B on Si's site near the interface of SiO2 on Si(001) (model 3) (1.5 Å deep in the a-SiO₂ layer measured from interface 2, bonded to 4 O) was studied in DFT (r2SCAN) (remark: one site in one model; shallow levels aren't counted), where its stable charge across the gap of Si equals -1 e.
Within TASK, an N vacancy near the interface of Si2N2O on Si(001) (1.4 Å into the amorphous Si2N2O from interface 1, at a site bonded to 3 Si) (remark: one site in one model; shallow levels aren't counted) is found to have a stable charge across the gap of Si of 1 e.
Within hybrid DFT (HSE06), Hf on Si's site near the interface of Hf0.5Zr0.5O2/SiO2 on Si(001) (2.5 Å into the amorphous SiO2 from interface 2, the first interface of SiO2 with Hf0.5Zr0.5O2, at a site bonded to 4 O) (remark: one site in one model; shallow levels aren't counted) is found to have a stable charge across the gap of Si of 0.00 e.
an O vacancy near the interface of a ZrO₂ and SiO₂ bilayer on Si(001), ZrO₂ outermost (0.4 Å into the a-SiO₂ layer from interface 3, its second interface with ZrO₂, bonded to 1 Si and 2 Zr) was studied in TASK (remark: one site in one model; shallow levels aren't counted), where its stable charge across the gap of Si equals 0.00 e.
Within HISS, interstitial Si near the interface of Si4O5N2 on Si(001) (0.3 Å inward from interface 1 in amorphous Si₄O₅N₂, bonded to 1 N + 3 Si at q = +2 and to 1 O + 2 Si at q = -2) (remark: one site in one model; shallow levels aren't counted) is found to have a stable charge across the gap of Si of 0.00 e.
an N vacancy with added F near the Si₃N₄/Si(001) interface (d_int = 2.1 Å (in a-Si₃N₄, from interface #1)) was studied in hybrid DFT (HSE06) (remark: one site in one model; shallow levels aren't counted; includes a wider rearrangement of the stack; the defect moves or rebonds away from this site), where its stable charge across the gap of Si equals 0.00 e.
Within HISS, a regular Hf atom (as a self-trapping site) near the interface of HfO2/SiO2 on Si(110) (1.8 Å inside the amorphous HfO₂ layer from interface 3 (second SiO₂/HfO₂ boundary), 5 O neighbours bonded) (remark: one site in one model; shallow levels aren't counted) is found to have a stable charge across the gap of Si of 0.00 e.
Within DFT (r2SCAN), an O vacancy with added N near the Al₂O₃/Si(001) interface (located 0.2 Å into the amorphous Al₂O₃ film from interface 1, the upper (001) silicon surface) (remark: one site in one model; shallow levels aren't counted) is found to have a stable charge across the gap of Si of -1 e.
O_i in the interfacial region of HfO₂ on Si(001) (0.6 Å into the Si from interface 1, the upper (001) face of Si against HfO2, bonded to 2 Si at charge 0, bonded to 1 Hf + 1 Si at charge -2) was studied in DFT (r2SCAN) (remark: one site in one model; shallow levels aren't counted), where its stable charge across the gap of Si equals 0.00 e.